DFT results

crystal	system	functional	remark	defect concentration at which κ_latt(300 K) is 10% below its defect-free value [cm^-3]
sapphire (Al₂O₃)	H at an interstitial site, defects of charge +1, no scattering by free electrons or holes, mean over crystal directions	r2SCAN + T-matrix and Boltzmann transport	this method missed its lab check on dopants that give free carriers; the defect's scattering is probably a little low	1.3e+20